[ωB97X-D3(BJ)] protolytic elimination of HCl from RuCl2(CO)3 + CH3OH to form Ru(CH3O)Cl(CO)3 in the gas phase: d(Ru–O) of the new bond in the first product = 1.91 Å, MBO(Ru–O) for the new bond in the first product = 0.76, charge on Ru in the first product from Hirshfeld population analysis = 0.41 e, length of the newly formed H–Cl bond in the second product = 1.28 Å, Mayer's bond order for the new hydrogen-chlorine bond in the second-listed product = 0.99